Simulation summary

BEEF-vdW on rescaled rev-vdW-DF2 geometries gives outward diffusion of F at the Si/Ti-terminated TiSi(210) surface (axes b < c < a, 1.0 F atoms/nm², from its most stable site up to 2.15 Å deep to that on the surface) (remark: not checked against measurements; a host atom moved far off its site) an Ea (overall, without ZPE) of 0.38 eV.
HSE06-D3(BJ)//r2SCAN+rVV10 gives the reaction O-H* + O-In(NMe2)2* → (O)2In(NMe2)* + HNMe2 (later ligand exchange; following O-H* + In(NMe2)3 → O-In(NMe2)2* + HNMe2; the grafted In is bonded to two O of the surface) on hydroxylated bixbyite In2O3(111), with 3.4 bridging OH per nm² (1.78 nm² cell) (remark: r2SCAN+rVV10 missed its lab check on barriers; other bonds change too; the path ends above the lowest product, and the step's own rise may be far lower) an Ea,overall incl. desorption (largest energy increase from any state to a later one) of 2.30 eV.